Computed values

Formula  Symmetry  System  Method  Remark  Result
Ga4AlP3As2  R3m  +1.5% biaxial strain in the (10-10) plane  HSE06  -  theoretical lowest direct band-gap energy E_dir 1.949 eV
Ru3Sb2  P-3m1, no. 164  -  HSE06  without LO-TO splitting  top zone-centre optical mode 255 1/cm
Y8Si5C  I-4, no. 82  -  MS-PBEl  -  mean density of states in a window of roughly ±0.4 eV centred on EF 0.351 states/eV per atom
W3Pd  Pm-3n, no. 223  -  PBEsol  -  E_f 0.17 eV atom⁻¹
MnRu3Ga2  P-3m1, no. 164  -  r²SCAN  -  E_f -0.33 eV atom⁻¹
Sr2Ni3P4  P-4m2, no. 115  lattice fixed to that of Ca2Ni3P4  LAK  -  theoretical Eg 0.00 eV
Sn3Pb5O12  P1, no. 1  (001)-plane biaxial strain: +1%, cell clamped out of plane  DD-r2SCANH+SOC  -  theoretical lowest direct band-gap energy E_dir 2.086 eV
HfZr2In9  Fmmm  -  PBEsol  -  E_f -0.25 eV atom⁻¹
Ta5Ni2  I4/mmm, no. 139  -  HSE06  without LO-TO splitting  top zone-centre optical mode 220 1/cm
HfZrCoNi  Amm2  +2% biaxial strain in the (001) plane  PBEsol  -  mean density of states in a window of roughly ±0.2 eV centred on EF 0.719 states/eV per atom; mean Fermi speed 3.317 10⁵ m/s; total energy per atom referenced to zero strain 3.789 meV per atom; mean biaxial stress (tension positive) 2.335 GPa
Ti2GeN  R-3m  -  r²SCAN  -  ab-plane electron-phonon resistivity at room temperature 25.43 uOhm cm; ρc (phonon-limited, 300 K) 47.24 uOhm cm; λep 0.664; mean free path of electrons at room temperature 3.648 nm
RbKP2F8  C2, no. 5  -  r2SCAN+D3(BJ)  -  theoretical lowest direct band-gap energy E_dir 5.155 eV
SnO  Pmn21, no. 31  under biaxial strain of -2% in the (001) plane  r2SCAN+rVV10  without LO-TO splitting  top zone-centre optical mode 539 1/cm
Co3Cu  I4/mmm  -  r²SCAN  -  volume 11.0 Å³ per atom
Mg3BN3  P4/mmm, no. 123  input space group Pmmm, No. 47  WC  -  E − E(P4/mmm) 0.00 meV per atom
SbNTe  P21/c, no. 14  under biaxial strain of +2% in the (001) plane  DD-RSH-CAM+SOC  -  theoretical lowest direct band-gap energy E_dir 1.392 eV
TiIrGe  P-6m2  +1.5% uniaxial strain along [0001]  WC  -  mean density of states in a window of roughly ±0.2 eV centred on EF 0.731 states/eV per atom; mean Fermi speed 3.831 10⁵ m/s
BeZn4Se2Te3  Cm, no. 8  pressure: 1 GPa  PBEsol  without LO-TO splitting  top zone-centre optical mode 492 1/cm
rock salt CaPo  -  -  r²SCAN  -  direction-averaged optical dielectric constant 6.795; long-wavelength index of refraction (isotropic average) 2.607; birefringence n∥ − n⊥ relative to the optic axis 0.000
In2Ti2O7  C2/m, no. 12  under biaxial strain of -3% in the (001) plane  CAM-B3LYP+SOC  -  volume 13.2 Å³ per atom
PtAu2Cu4  I4/mmm, no. 139  -  PBEsol  -  compression modulus 164 GPa
YSc4GaN6  P-3m1, no. 164  lattice fixed to that of YSc4InN6  PBEsol  -  theoretical Eg 0.22 eV
HfSnSe2Te2  C2/m, no. 12  under biaxial strain of +2% in the (100) plane  rev-vdW-DF2  -  volume 30.1 Å³ per atom
CaOBr  C2/m, no. 12  -  r2SCAN+D3(BJ)  -  E_f -2.34 eV atom⁻¹
WPt  Pmma, no. 51  lattice fixed to that of TaPt  HSE06  -  theoretical Eg 0.00 eV
Cs2TiSe3  Cmcm, no. 63  (010)-plane biaxial strain: +2%, cell clamped out of plane  HSE06  -  nearest-neighbor distance averaged over all atoms 2.849 Å; shortest Se–X distance (X in the first shell) 2.343 Å; maximum first-shell bond length around selenium 2.545 Å
Hf2Se4Br3Cl  P1, no. 1  -  rVV10  -  theoretical Eg 1.34 eV
SnZn4S5  Imm2, no. 44  -  MACE-MPA-0 (machine-learned potential)  -  volume 22.4 Å³ per atom
LiO  P42/mnm, no. 136  -  HSE06  -  photon energy at which the absorption coefficient reaches 10 μm⁻¹ 6.257 eV; reflectivity at 589 nm 4.239 %; n at 589 nm 1.518; optical extinction coefficient at a wavelength of 589 nm 0.000; n at 193 nm 1.695; optical extinction coefficient at a wavelength of 193 nm 0.218
TaNbRu3Co3  P4mm  -  PBEsol  -  E_f -0.18 eV atom⁻¹
Ba4ZnCd  P2/m, no. 10  -  SG4  -  volume 42.5 Å³ per atom
InOF  P21/c, no. 14  -  PBEsol  -  theoretical lowest direct band-gap energy E_dir 0.973 eV